First-principles data

We ran r2SCAN on ScZrP2 (scandium zirconium phosphide) (space group I41/amd) and found that its phonon-limited basal-plane resistivity at 300 K is 19.48 uOhm cm, its phonon-limited resistivity along the c axis at 300 K is 32.39 uOhm cm, its electron-phonon coupling strength λ is 0.416 and its electron mean free path λ (300 K) is 6.823 nm.